When a W atom (bonded to 1 O at 2.10 Å and 9 W at 2.57 to 3.15 Å; in the electrode's outer plane) in a stack of amorphous HfO2 sandwiched between W(110) electrodes with 6.2 additional O atoms/nm² is calculated with LAK ΔSCF on r2SCAN geometries (remark: atoms' shifts narrowly missed their lab check; one small model of the interface; the stack has a lower, rebuilt form), the W 4f7/2 binding energy relative to the Fermi level, calibrated to one measured line is 30.85 eV and the W 4f CLS vs. mean BE inside the electrode is -0.31 eV. We ran r2SCAN ΔSCF on r2SCAN+rVV10 geometries on a surface W atom (bonded to 2 H and 10 W; level with the adsorbate-free surface's top heavy atom) beside the adsorbed product of the step H2 → H* + H* (H2 dissociates at a bond to H) on adsorbate-free W (110) facet (areal coverage of 0.88 per square nanometer) (remark: its lab check passed, but had no case like this; the product may have lower forms) and found that its W 4f7/2 binding energy (referenced to the Fermi level, calibrated to one measured line) is 31.26 eV, its tungsten 4f7/2 core-electron binding energy shift (ΔCEBE) from the same level in the substrate is -0.14 eV, its W 4f7/2 BE shift from the substrate line (initial-state part only) is -0.03 eV and its W 4f7/2 XPS shift due to final-state effects, measured from the substrate's own peak is -0.11 eV. We ran PBEsol ΔSCF on r2SCAN+rVV10 geometries on a W atom (bonded to 6 C, and to Mg of the surface) of intact adsorbed W(CO)6 on pristine MgO(100) (areal coverage of 0.71 per square nanometer) (remark: its lab check passed, but had no case like this; its calibration, in a metal, may not carry over; less sure for a transition metal in a compound) and found that its E_B(W 4f7/2) (adsorbate-free surface E_vac = 0, calibrated to one experimental line) is 35.88 eV. We ran PBEsol ΔSCF on r2SCAN+rVV10 geometries on bare tetragonal W2N(001), of the β-Mo2N type (remark: its lab check passed, but had no case like this; the surface is metastable, as it has a lower form; its calibration, in a metal, may not carry over) and found that its E_B(W 4f7/2) in the bulk (interior line, E_F = 0, calibrated to one experimental peak) is 31.95 eV. We ran LAK ΔSCF on r2SCAN geometries on a W atom (bonded to 1 O at 2.04 Å and 10 W at 2.62 to 3.27 Å; bonded to the added O; 2.2 Å into the electrode from the electrode's outer plane) at interstitial O (3.3 Å into the electrode from the electrode's outer plane) in a stack of amorphous Al2O3 sandwiched between W(110) electrodes with 6.2 additional O atoms/nm² (remark: atoms' shifts narrowly missed their lab check; one small model of the interface; the stack has a lower, rebuilt form) and found that its W 4f7/2 binding energy relative to the Fermi level, calibrated to one measured line is 31.50 eV and its W 4f XPS chemical shift from the mean line of the electrode interior in the defect-free stack is 0.31 eV. When a W atom (bonded to 2 O at 2.14 Å and 9 W at 2.64 to 3.20 Å; in the electrode's outer plane) in a stack of amorphous SiO2 sandwiched between W(110) electrodes with 1.8 additional O atoms/nm² is calculated with PBEsol ΔSCF on r2SCAN geometries (remark: atoms' shifts narrowly missed their lab check; one small model of the interface; the stack has a lower, rebuilt form), the W 4f7/2 binding energy relative to the Fermi level, calibrated to one measured line is 31.26 eV, the W 4f CLS vs. mean BE inside the electrode is 0.11 eV, the W 4f core-level shift in the initial-state approximation, referenced to the mean line inside the electrode is 0.21 eV and the final-state contribution to the W 4f core-level shift relative to the mean line inside the electrode is -0.10 eV. When a W atom (bonded to 14 W at 2.69 to 3.27 Å; 3.2 Å into the electrode from the electrode's outer plane that the polarization points towards) in a stack of orthorhombic Hf0.5Zr0.5O2 between W(001) electrodes with 6.0 more O per nm² is calculated with r2SCAN ΔSCF (remark: atoms' shifts narrowly missed their lab check; one small model of the interface; the stack has a lower, rebuilt form), the W 4f7/2 binding energy relative to the Fermi level, calibrated to one measured line is 30.98 eV and the W 4f CLS vs. mean BE inside the electrode is 0.00 eV.